## *SiI2N(CH3)2 decomposition to *N(CH3)2 + *SiI2 over the Si-terminated (021) facet of ZrSi2 (lattice constants c < a < b)
rev-vdW-DF2 results
remark: the barrier may be too low, as DFT didn't follow the whole path
TS N···Si distance (bond cleavage): 2.62 Å
ν‡ (magnitude of the imaginary frequency, fixed slab): 107 cm^-1
net QTAIM charge on the adsorbate in the transition state: -1.02 e
zero-point energy correction to the forward activation energy: -0.04 eV

## SiH3N(CH3)2* splitting into N(CH3)2* and SiH3* on the (111) facet of C54-TiSi2, Si-terminated, with 5.9 I per nm² preadsorbed, periodic surface cell of 1.36 square nanometres
rev-vdW-DF2 results
remark: the layer has a lower arrangement that the search missed; the surface itself rearranges
TS N···Si distance (bond cleavage): 2.46 Å
ν‡ (magnitude of the imaginary frequency, fixed slab): 153 cm^-1
net QTAIM charge on the adsorbate in the transition state: -0.94 e
zero-point energy correction to the forward activation energy: 0.01 eV